First-principles data

Formula; Space group; System; Theory; Remark; Result; experimental value
NaCd2InSe2S2; Fmm2; -; GGA-PBEsol; doubtful; "ε_∞ (isotropic average) 6.043; long-wavelength refractive index n_∞ averaged over polarisation directions 2.458"; -
Cu2CdSiSTe2Se; Cm; -; EV93; doubtful; "ε_∞ (isotropic average) 9.120; long-wavelength refractive index n_∞ averaged over polarisation directions 3.020"; -
Ba2SbBr; R-3m; -; GGA-PBEsol; doubtful; "ε_∞ (isotropic average) 7.358; lattice thermal conductivity at 300 K, averaged over x, y and z 1.186 W/m-K; in-plane (⊥ c) lattice thermal conductivity at 300 K 1.408 W/m-K; c-axis lattice thermal conductivity at 300 K 0.742 W/m-K; average lattice thermal conductivity of the isotopically pure crystal at 300 K 1.189 W/m-K; long-wavelength refractive index n_∞ averaged over polarisation directions 2.712"; -
B3 BeTe; -; -; r²SCAN+D3(BJ)-ATM; -; "ε_∞ (isotropic average) 6.882; long-wavelength refractive index n_∞ averaged over polarisation directions 2.623; birefringence Δn (n_e − n_o) 0.000"; electronic permittivity 7 (zinc blende, 298 K, infrared reflection), refractive index 2.65 (at 589 nm)
LuSc3S4F4; I4mm; +0.75% biaxial strain in the (110) plane; r²SCAN; doubtful; "ε_∞ (isotropic average) 6.965; long-wavelength refractive index n_∞ averaged over polarisation directions 2.639"; -
Li2BeSiTe4; I-4; at 2 GPa; SG4; -; "ε_∞ (isotropic average) 7.386; long-wavelength refractive index n_∞ averaged over polarisation directions 2.718; birefringence Δn (n_e − n_o) 0.082"; -
Ca3CdO4; Cmmm; -; LDA; -; "ε_∞ (isotropic average) 4.288; long-wavelength refractive index n_∞ averaged over polarisation directions 2.071"; -
Au2AlGaS4; I-4; on the lattice of Ag2AlGaS4; r²SCAN; doubtful; "ε_∞ (isotropic average) 7.633; long-wavelength refractive index n_∞ averaged over polarisation directions 2.763"; -
LiLa2AuO2Se2; P-4m2; +2.4% biaxial strain in the (001) plane, other dimensions held; r²SCAN+D3(BJ)-ATM; -; "ε_∞ (isotropic average) 6.847; long-wavelength refractive index n_∞ averaged over polarisation directions 2.617"; -
BaCaY4O8; F-43m; -; r²SCAN+D3(BJ); -; "ε_∞ (isotropic average) 3.573; long-wavelength refractive index n_∞ averaged over polarisation directions 1.890; birefringence Δn (n_e − n_o) 0.000"; -
SrP2O6; C2/m; -; PBEsol+U; -; "ε_∞ (isotropic average) 3.348; long-wavelength refractive index n_∞ averaged over polarisation directions 1.830"; SrP2O6 (amorphous): refractive index 1.5614 (at 546 nm)
K6OTe2; Fm-3m; -; r²SCAN; -; "ε_∞ (isotropic average) 3.785; long-wavelength refractive index n_∞ averaged over polarisation directions 1.946; birefringence Δn (n_e − n_o) 0.000"; -